Simulation summary

r2SCAN+rVV10 run on amorphous TiO2, reaction Ti-O + CH3OH → Ti-OCH3 + H-O of one molecule with one Ti-O bond, at one 1.84 Å bond picked for a low transition state, with the attacked Ti bonded to 6 O, and the leaving O to 2 Ti at an angle of 101° to the bond (remark: barely checked against measurements; a learned potential made the glass; other bonds change too; probably about 0.2 eV too low, to judge by coupled cluster on molecules; the search is unsure in glasses with a metal; includes a lasting rearrangement of the glass) finished: ΔE‡ (relative to the separated gas molecule and glass) = 0.18 eV
r2SCAN+rVV10 run on P2O5-SiO2 glass with an atomic ratio Si:P of 8:1 (model composition Si32P4O74), reaction Si-O + CH3OH → Si-OCH3 + H-O of one molecule with one Si-O bond, at one 1.61 Å bond picked as typical, with the attacked Si bonded to 4 O, and the leaving O to 2 Si at an angle of 162° to the bond (remark: barely checked against measurements; the glass is a bond-switching model; probably about 0.2 eV too low, to judge by coupled cluster on molecules) finished: ΔE‡ (relative to the separated gas molecule and glass) = 1.53 eV, E_act with respect to the molecule's most favorable state next to the bond = 2.06 eV
HSE06-D3(BJ)//r2SCAN+rVV10 with a ωB97M-V cluster correction run on β-Si3N4(0001) with 6.0 OH and 6.0 NH per nm², etch step (*N)SiF3 + HF(g) + HF(g) → *NH + HF(g) + SiF4(g) (HF breaking the last Si-N back bond, with a second HF as the proton's relay; once the site has reacted with 2 HF), 1.50 nm² cell (remark: r2SCAN+rVV10 missed its lab check on barriers; the surface is metastable, as it has a lower form) finished: ΔETS vs. isolated reactants = 0.63 eV
rev-vdW-DF2 on r2SCAN+rVV10 geometries run on silicon-rich amorphous SiN:H network in which H makes up 13% of the atoms (Si52N56H16 cell), reaction Si-Si + NH3 → Si-NH2 + H-Si of one molecule with one Si-Si bond, at one 2.6 Å bond picked for a low transition state, with the attacked Si bonded to 2 N and 2 Si, and the leaving Si to 1 N and 3 Si at angles of 109°, 112° and 126° to the bond (remark: barely checked against measurements; the glass is a bond-switching model; probably about 0.2 eV too low, to judge by coupled cluster on molecules; a higher saddle may lie on the way) finished: ΔE‡ (relative to the separated gas molecule and glass) = 0.66 eV, E_act with respect to the molecule's most favorable state next to the bond = 1.20 eV
RPBE//r2SCAN+rVV10 run on otherwise adsorbate-free GaP(110), reaction H2(g) + CH3* → H* + CH4(g) (exchange with a surface group; the molecule's H atom bonds to the surface group's C atom, and the rest of the molecule stays on the surface) at a surface Ga atom, a neighbouring P bears H, 1.25 nm² cell (remark: not checked against measurements) finished: ΔETS (vs. separated reactants) = 1.49 eV, transition-state energy relative to the adsorbed products = 1.56 eV
PBE0-D3(BJ) on r2SCAN+rVV10 geometries run on MgAl2O4 (amorphous), reaction Al-O + HF → Al-F + H-O of one molecule with one Al-O bond, at one 1.76 Å bond picked for a low transition state, with the attacked Al bonded to 4 O, and the leaving O to 2 Al and 1 Mg at angles of 109° and 151° to the bond (remark: barely checked against measurements; a learned potential made the glass; other bonds change too; probably about 0.2 eV too low, to judge by coupled cluster on molecules; the search is unsure in glasses with a metal; the attacked bond doesn't fully break; a higher saddle may lie on the way) finished: ΔE‡ (relative to the separated gas molecule and glass) = -0.37 eV
rev-vdW-DF2 on r2SCAN+rVV10 geometries run on amorphous Si4O5N2, reaction Si-N + HBr → Si-Br + H-N of one molecule with one Si-N bond, at one 1.73 Å bond picked as typical, with the attacked Si bonded to 2 O and 2 N, and the leaving N to 3 Si at angles of 107° and 129° to the bond (remark: barely checked against measurements; a learned potential made the glass; probably about 0.2 eV too low, to judge by coupled cluster on molecules; the highest of 2 saddles; the attacked bond doesn't fully break) finished: ΔE‡ (relative to the separated gas molecule and glass) = 1.67 eV, E_act with respect to the molecule's most favorable state next to the bond = 2.06 eV
RPBE//r2SCAN+rVV10 run on otherwise adsorbate-free AlN(10-10) surface, reaction Mg(C5H5)2(g) + NH2* → NH(MgC5H5)* + C5H6(g) (exchange with a surface group; the two bonds swap partners) at a surface Al atom, a neighbouring N bears H, 1.23 nm² cell (remark: not checked against measurements; a higher saddle may lie on the way; a lower path may exist; crowded by its periodic images) finished: energy of the transition state above the separated reactants = 1.24 eV, barrier for the back reaction of the adsorbed products = 0.08 eV
PBE0-D3(BJ) on r2SCAN+rVV10 geometries run on porous organosilicate glass (SiCOH) with a CH3:Si ratio of 2:3 (Si27C18O45H54 model), reaction Si-O + CH3OH → Si-OCH3 + H-O of one molecule with one Si-O bond, at one 1.61 Å bond picked as typical, with the attacked Si bonded to 4 O, and the leaving O to 2 Si at an angle of 143° to the bond (remark: barely checked against measurements; the glass is a bond-switching model; probably about 0.2 eV too low, to judge by coupled cluster on molecules; the highest of 2 saddles) finished: ΔE‡ (relative to the separated gas molecule and glass) = 1.33 eV, E_act with respect to the molecule's most favorable state next to the bond = 1.81 eV
PBE0-D3(BJ) on r2SCAN+rVV10 geometries run on MgSiO3 (amorphous), reaction Mg-O + H2 → Mg-H + H-O of one molecule with one Mg-O bond, at one 2.03 Å bond picked as typical, with the attacked Mg bonded to 5 O, and the leaving O to 1 Si and 2 Mg at angles of 121° and 124° to the bond (remark: barely checked against measurements; a learned potential made the glass; other bonds change too; probably about 0.2 eV too low, to judge by coupled cluster on molecules; the search is unsure in glasses with a metal) finished: ΔE‡ (relative to the separated gas molecule and glass) = 2.05 eV, E_act with respect to the molecule's most favorable state next to the bond = 1.78 eV
r2SCAN+rVV10 run on amorphous Zn2SiO4, reaction Si-O + NH3 → Si-NH2 + H-O of one molecule with one Si-O bond, lowest found in a search over such bonds (remark: barely checked against measurements; a learned potential made the glass; probably about 0.2 eV too low, to judge by coupled cluster on molecules; the search is unsure in glasses with a metal; includes a lasting rearrangement of the glass) finished: ΔE‡ (relative to the separated gas molecule and glass) = 0.23 eV
r2SCAN on r2SCAN+rVV10 geometries run on amorphous InGaZnO4, reaction In-O + NH3 → In-NH2 + H-O of one molecule with one In-O bond, at one 2.12 Å bond picked for a low transition state, with the attacked In bonded to 6 O, and the leaving O to 1 Zn and 2 In at angles of 116° and 138° to the bond (remark: barely checked against measurements; a learned potential made the glass; other bonds change too; probably about 0.2 eV too low, to judge by coupled cluster on molecules; the search is unsure in glasses with a metal) finished: ΔE‡ (relative to the separated gas molecule and glass) = 1.02 eV
r2SCAN on r2SCAN+rVV10 geometries run on As2Se3 (amorphous), reaction As-Se + NH3 → As-NH2 + H-Se of one molecule with one As-Se bond, at one 2.43 Å bond picked for a low transition state and for a low product, with the attacked As bonded to 3 Se, and the leaving Se to 2 As at an angle of 91° to the bond (remark: barely checked against measurements; a learned potential made the glass; probably about 0.2 eV too low, to judge by coupled cluster on molecules) finished: ΔE‡ (relative to the separated gas molecule and glass) = 1.01 eV, E_act with respect to the molecule's most favorable state next to the bond = 1.01 eV
rev-vdW-DF2 on r2SCAN+rVV10 geometries run on hydrogenated amorphous silicon-carbon alloy (a-SiC:H) with 42 at.% H (model composition Si40C44H60), reaction Si-Si + CH3OH → Si-OCH3 + H-Si of one molecule with one Si-Si bond, at one 2.39 Å bond picked for a low transition state, with the attacked Si bonded to 2 C and 2 Si, and the leaving Si to 1 H, 2 C and 1 Si at angles of 98°, 116° and 116° to the bond (remark: barely checked against measurements; the glass is a bond-switching model; probably about 0.2 eV too low, to judge by coupled cluster on molecules) finished: ΔE‡ (relative to the separated gas molecule and glass) = 1.73 eV, E_act with respect to the molecule's most favorable state next to the bond = 1.39 eV
r2SCAN+rVV10 run on ZrO2 (amorphous), reaction Zr-O + H2S → Zr-SH + H-O of one molecule with one Zr-O bond, at one 1.96 Å bond picked for a low product, with the attacked Zr bonded to 6 O, and the leaving O to 2 Zr at an angle of 146° to the bond (remark: barely checked against measurements; a learned potential made the glass; other bonds change too; probably about 0.2 eV too low, to judge by coupled cluster on molecules; the search is unsure in glasses with a metal) finished: ΔE‡ (relative to the separated gas molecule and glass) = 1.36 eV, E_act with respect to the molecule's most favorable state next to the bond = 0.56 eV
rev-vdW-DF2 on r2SCAN+rVV10 geometries run on BPSG oxide with atomic ratios B/Si = 3/14 and P/Si = 2/14 (simulation cell Si28B6P4O75), reaction Si-O + HCl → Si-Cl + H-O of one molecule with one Si-O bond, at one 1.61 Å bond picked as typical, with the attacked Si bonded to 4 O, and the leaving O to 2 Si at an angle of 150° to the bond (remark: barely checked against measurements; the glass is a bond-switching model; probably about 0.2 eV too low, to judge by coupled cluster on molecules) finished: ΔE‡ (relative to the separated gas molecule and glass) = 1.60 eV, E_act with respect to the molecule's most favorable state next to the bond = 1.93 eV